Calculations on (benzene)(1,3-cyclohexadiene)ruthenium adsorbed on amorphous SiO2 with 4.1 Si-CH3 per nm² (molecular adsorption, coverage 0.69 nm⁻²) with r²SCAN+rVV10 (remark: one small patch, and a learned potential made the glass) yield a closest-contact distance between adsorbate C and surface H atoms not bonded to each other of 2.68 Å, a maximum change in Ru–C bond length upon adsorption of 0.046 Å and a largest change in C-C bond length on adsorption of -0.013 Å.

With optB88-vdW//rev-vdW-DF2, we obtain for Al(CH3CH(CH2)CH3)2(CH2CHCH2) adsorbed on Al/Rh-terminated RhAl(110) (remark: the same calculation in rev-vdW-DF2 missed its lab check; a bond is so stretched that an adsorbate may be little more than its pieces) a ΔE_ads (negative for stable adsorption) of -2.65 eV and a ΔE_f (vs. Al(s), CH4(g), H2(g)) of 5.58 eV.

Calculations on tetragonal (P42/nmc) Hf0.5Zr0.5O2 with Y on 18.8% of the cation sites and compensating vacancies on 4.69% of the O sites (stress-free, one quasi-random Hf13Zr13Y6O61 cell) with DFT-LDA (remark: the same calculation in r2SCAN+rVV10 missed its lab check; the tetragonal cell is distorted, and is tetragonal only on average; nearer to cubic than to tetragonal) yield a mean static relative permittivity at constant strain of 27.7, a smallest principal value of ε_r^S (static) of 25.4, a second-largest principal static permittivity at constant strain of 27.1 and a maximum principal static dielectric constant, strain-clamped of 30.7.

With HSE06 hybrid DFT, we obtain for O at an interstitial site in amorphous In-Ga-Zn oxide (In:Ga:Zn = 1:3:6 at. ratio) (site where the 0 charge state forms a peroxide anion, each O coordinated to two Zn, at 1.96 and 1.98 Å for one O and 2.01 and 2.07 Å for the other) (remark: a learned potential made the glass; not checked against measurements, and a related check on crystals missed; the RPA puts such levels lower in energy; one site in one model; includes a lasting rearrangement of the glass) a transition level ε(0/2-) measured down from the CBM of 1.11 eV.

Calculations on an O vacancy near the interface of amorphous Al2O3 on amorphous InGaZn4O7 (6.4 Å into the amorphous InGaZn4O7 from interface 1) with HSE06 hybrid DFT (remark: one site in one model; shallow levels aren't counted; a lower structure may be missing) yield an equilibrium trap charge state with E_F at E_v of a-InGaZn4O7 of 2 e and a stable defect charge for the Fermi level at the bottom of the conduction band of amorphous InGaZn4O7 of 0.00 e.

Calculations on (benzene)(1,3-cyclohexadiene)ruthenium adsorbed on bare Mo(110) (molecular adsorption, coverage 0.89 nm⁻²) with rev-vdW-DF2 (remark: partly dissociated, with a bond stretched by over 18%) yield a shortest bond length between an Ru atom of the adsorbate and an Mo atom of the surface of 2.62 Å.

Calculations on the gas-phase reaction Si2H6 → SiH4 + SiH2 with transition-state theory on ωB97M-V with Lindemann falloff (remark: this method missed its lab check on main-group rates; the saddle lies below the separated products) yield a lg(k_upper / s⁻¹) at 300 °C, 100 Pa of N2 of -3.8.

Calculations on the reactant complex of the gas-phase abstraction Ir(EtCp)(chd) + CH3 → Ir(cyclo[C(CHCH3)CHCHCHCH])(chd) + CH4 (doublet; chd: 1,3-cyclohexadiene) with ωB97X-D3(BJ) yield an entropy with respect to the infinitely separated reactants (298 K, 1 bar) of -105.3 J/(mol K), a sum of Hirshfeld charges on the atoms of the first reactant of 0.00 e and a summed atomic spin populations Σρ_spin of the reactant 1 fragment of 0.03.

Calculations on the point defect Re_{Hf} in monoclinic hafnia (total spin moment of 2 μB in the -1 charge state and 3 μB in the -2 charge state) with r2SCAN meta-GGA (remark: a lower electronic state was found; one charge is never the lowest (negative U); the spin is unsure; one vibration describes it poorly; such barriers missed their lab check, and real ones can be far lower) yield a classical barrier to electron trapping by the defect in charge state -1, from configuration-coordinate curves of 1.05 eV.

With HSE06 hybrid DFT, we obtain for ZrO2:Y (6.25 cat%) in the monoclinic P21/c phase with compensating V_O on 1.56% of sites (zero stress, one Zr30Y2O63 special quasirandom structure (SQS)) (remark: not checked against measurements) a shortest lattice parameter of the pseudocubic cell of 5.181 Å, a pseudocubic lattice parameter b_pc, with a_pc ≤ b_pc ≤ c_pc of 5.205 Å and a longest pseudocubic lattice parameter of 5.342 Å.

With r²SCAN-D4//ωB97X-D3(BJ), we obtain for the gas-phase DEA pathway from Ta(NH2)4 to the fragment anion NH2⁻ and its neutral counterpart Ta(NH2)3 (remark: not checked against measurements) an E_th (thermochemical, 0 K) of 3.40 eV.

With r2SCAN meta-GGA, we obtain for the point defect Si_{Ti} in pentatitanium trisilicide [P6_3/mcm, No. 193] (Ti 4d site) a ΔV_rel, 192-site supercell of -4.2 Å3 and a minimum interatomic distance between the defect atom and Ti of 2.47 Å.

With ωB97M-V/SMD//B3LYP-D4, we obtain for the acidic hydrolysis of SiH(SiH3)2–Br (a cluster model for Si after halogen-based etching) at its Si–Br bond by H3O⁺ in water (associative pathway, 3 additional explicit waters, etchant concentration 1 mol/L) (remark: this method missed its lab check; probably too high, as the hydronium must stay beside the bond) a reactant complex (RC) electronic energy relative to infinitely separated reactants of -24.8 kJ/mol, an electronic energy of INT (adduct) relative to infinitely separated reactants of -21.7 kJ/mol, an E_elec(TS2, Si–Br breaking and H transfer) − E_elec(separated reactants) of -9.1 kJ/mol and an electronic energy of the product complex relative to the isolated reactants of -16.1 kJ/mol.

With ωB97M-V/SMD//B3LYP-D4 with no outer waters, we obtain for [Ru(C6H5O2)(H2O)4]2+ in water (octahedral, doublet, ligand bound by 1 phenolic O and 1 phenolic OH, protonated at coordinated phenolic O; ligand, in any protonation state: catecholate) an IAO charge on Ru of 1.36 e, an intrinsic atomic orbital charge on the catecholate ligand of -0.26 e, an IAO group charge averaged over the water ligands of 0.23 e, an intrinsic atomic orbital (IAO) charge of the most positive hydrogen of 0.455 e and a spin population at the Ru center of 0.81.

With ωB97M-V/SMD//B3LYP-D4 with 12 explicit outer waters, we obtain for [HfF6]²⁻ in aqueous solution (singlet state, octahedral geometry) a summed IAO partial charge of the outer waters of -0.37 e.

Calculations on an ordered monolayer of the phosphonic acid C11H25O3P (R-PO(OH)2 → RPO3H* + H*, R = undecyl, H* on a surface anion) on clean α-Al2O3(0001) surface (2.56 × 10¹⁴ molecules/cm², 1 per cell) with r²SCAN+rVV10 on rev-vdW-DF2 geometries (remark: not checked against measurements; protons moved, so the layer isn't quite the equation's product; includes a rearrangement of the surface) yield a reaction energy per molecule relative to the uncoated surface and gas-phase molecules (negative = favorable) of -5.30 eV.

Calculations on the gas-phase DI channel e⁻ + AlOI → 2e⁻ + AlI⁺ + O with B2GP-PLYP-D3(BJ)//ωB97X-D3(BJ) (remark: not checked against measurements) yield an E_th (thermochemical, 0 K) of 13.11 eV.

Calculations on the reaction Rh(acac)(cod)* → Rh(cod)* + acac* on Rh(111) precovered with 3.8 NH per nm² (1.57 nm² cell, acac: acetylacetonate, cod: 1,5-cyclooctadiene) with RPBE//rev-vdW-DF2 (remark: DFT didn't follow the whole path; the reactant is unbound in this method, so this means little) yield an intrinsic activation energy of the surface step, from the adsorbed reactant of 0.35 eV.

With CCSD(T)//ωB97X-D3(BJ), we obtain for the gas-phase dissociative electron attachment e⁻ + Mo(O)Me → MoMe⁻ + O (remark: not checked against measurements; some of this molecule's thresholds have a large triples correction) an E_th (thermochemical, 0 K) of 5.53 eV.

With PBE0-D3(BJ)//ωB97X-D3(BJ), we obtain for the gas-phase dissociative ionization e⁻ + ZnEt(CF3) → Zn(CF3)⁺ + C2H5 + 2 e⁻ (remark: not checked against measurements) an E_th (thermochemical, 0 K) of 10.92 eV.

With PBE0-D3(BJ)//ωB97X-D3(BJ), we obtain for the gas-phase dissociative ionization e⁻ + nOctSH → CH3CH2CH2CH2CH2CH2CH2CHSH + H⁺ + 2 e⁻ (parent molecule: 1-octanethiol) (remark: not checked against measurements) an E_th (thermochemical, 0 K) of 17.43 eV.

With TASK on r²SCAN+rVV10 geometries, we obtain for a shorted capacitor of tetragonal (P4mm) PbZr0.5Ti0.5O3 (001) between RuO2-ended SrRuO3(001) electrodes (17 cation planes thick, ending in PbO, ordered alloy, cubic perovskite SrRuO3 strained to fit the film, abrupt single-domain model) (remark: not checked against measurements; sensitive to spin) an electric field in the film perpendicular to the interfaces (positive in the polarisation direction) of -4.0 MV/cm.

Calculations on an In atom (bonded to 5 O; 3.60 Å from the defect) at an O vacancy holding two H (charge 0; as two H on metals; the missing O was bonded to 2 In, 1 Ga and 1 Zn; nearest metals Ga at 2.1 Å, In at 2.2 Å, Zn at 2.3 Å, In at 2.5 Å and Zn at 3.2 Å) in amorphous-phase InGaZnO4 with r2SCAN meta-GGA (remark: not checked against measurements; a learned potential made the glass; with the core hole its sign may differ) yield an initial-state contribution to the In 1s binding energy shift from the average over In atoms in the defect-free film of 0.51 eV and an initial-state In 1s core-level binding energy shift relative to the same atom in the defect-free structure of -0.07 eV.

With CCSD(T)//PBE0-D3(BJ), we obtain for the gas-phase reaction Zr(NMe2)3(OiPr) → ZrH(NMe2)3 + Me2CO (remark: not checked against measurements) a reaction enthalpy at 298 K of 221.4 kJ/mol.

Calculations on antiparallel bilayer ZrSe2 with AbC AcB stacking (ε_xx = ε_yy = -4%, atomic planes listed from the bottom, A/B/C for anions and a/b/c for cations) with optB86b-vdW (remark: not checked against measurements; rough, as the gap is nearly or fully closed) yield an out-of-plane potential difference (top minus bottom, in vacuum) of 21.3 mV, a rigid-layer shear (C) mode frequency of 13.1 1/cm, a rigid-layer compressional mode frequency of 32.8 1/cm and a ΔV (electrostatic potential averaged over atomic sites, top layer − bottom layer) of 1.8 mV.

Calculations on aluminum substituted on the hafnium site at the 180° domain wall on (010) in ferroelectric Pca2_1 Hf0.5Zr0.5O2 (with the tetragonal pattern kept and the polar layers in register, cations ordered in planes that alternate along c, at +1% biaxial strain across the polar axis, charge -1, defect at (0, 0, 0) of the non-polar parent's cell, one defect per 53 Å² of wall, wall moving with oxygen staying in its cation tetrahedron) with LDA on r²SCAN+rVV10 geometries (remark: not checked against measurements; the wall slides freely from some places; uncorrected for its images' field, which can attract the wall) yield a largest overall uphill energy for the domain wall to get past the defect, easier of the two directions of 0.526 eV and an overall barrier to wall passage through the defect, higher-barrier direction of 0.527 eV.

Calculations on an O atom (bonded to 2 In and 1 Zn; to 3 In and 1 Zn without the defect; 3.63 Å from the defect) at an O vacancy (charge +2; the missing O was bonded to 1 In and 2 Zn; nearest metals In at 2.4 Å, Zn at 2.4 Å, Zn at 2.7 Å, In at 3.6 Å and In at 3.7 Å) in amorphous InZnO_x (In/Zn = 5/1) with HSE06 on r²SCAN geometries (remark: such values missed their lab check; a learned potential made the glass) yield a nuclear quadrupole coupling constant C_Q of ¹⁷O of 5.02 MHz.

With r2SCAN meta-GGA, we obtain for (11-26)[1-100] symmetric tilt grain boundary in hcp Re a r_void,max (void center to nearest nucleus) of 2.06 Å.

Calculations on AlH(CH3CH(CH3)O) adsorption on Al-terminated Al3Ti(110) with rev-vdW-DF2 yield a d(Al–H) in the adsorbate of 1.60 Å.

With r²SCAN+rVV10 on rescaled rev-vdW-DF2 geometries, we obtain for substitutional W at a site 1.9 Å below the Pd(100) surface (remark: the same calculation in rev-vdW-DF2 missed its lab check on pure metals) a W-for-Pd substitution energy vs. solid tungsten and palladium of -1.57 eV and a seg. energy (ref. like site at depth 3.9 Å, negative favors this site) of -0.15 eV.

With RPBE on rescaled r²SCAN geometries, we obtain for a freestanding 3.11-nm-thick (111)-oriented thin film of nickel disilicide [Fm-3m, No. 225] (slab of 30 atomic planes cleaved to leave Si 0.78 Å above the underlying Ni plane on each face, conduction along [1-21] at 300 K) (remark: not checked against measurements) a ballistic-limit G/W of 19.9 G₀/nm, a ballistic conductance per unit area of 0.488 ×10¹⁵ S/m², a (G_bal/A)/(G_bal/A)_bulk of 0.787 and a σ/σ_bulk in the constant relaxation time approximation with τ = τ_bulk of 0.652.

Calculations on the removal of one surface atom as SiF3(g) on Si0.5Ge0.5(100)-(2×1), with one H on each dimer atom, after replacing 4.9 H per nm² by F (1.23 nm² cell) with rev-vdW-DF2//r²SCAN+rVV10 (remark: not checked against measurements; a rebuilt layer, which a real surface needn't reach; an upper bound; one random arrangement of the alloy) yield a lowest removal energy found among the sites, with any ligands supplied by the surface of 2.90 eV.